DFT results

CuCdBr4 (copper cadmium bromide) in No. 14 | r²SCAN+rVV10 | magnetic moment: 0.00 Bohr magnetons per atom
Hf2Mn3Ge in R-3m | DFT (r2SCAN) | magnetic moment: 0.27 Bohr magnetons per atom
La3NpO7 (lanthanum neptunium oxide) in No. 2 | r²SCAN+U | magnetic moment: 0.18 Bohr magnetons per atom
gold(II) sulfate in No. 15 | DFT (r2SCAN) | magnetic moment: 0.00 Bohr magnetons per atom